Computed values

crystal  space group  case  functional  remark  specific surface energy [J/m²]
ordered Mg0.5Zn0.5As2  F222, orthorhombic  (0 1 1)-oriented surface  r2SCAN  may be polar  0.6
Ge2Si  P-42m, tetragonal  (0 0 1)-oriented surface  r2SCAN  may be polar  1.2